Computed values

Calculations on Al on Ga's site near the interface of amorphous SiO2 on amorphous InGaZnO4 (model 2) (6.4 Å into the amorphous InGaZnO4 from interface 1) with HISS (remark: one site in one model; shallow levels aren't counted) yield a q for E_VBM ≤ E_F ≤ E_CBM in a-InGaZnO₄ of 0.00 e.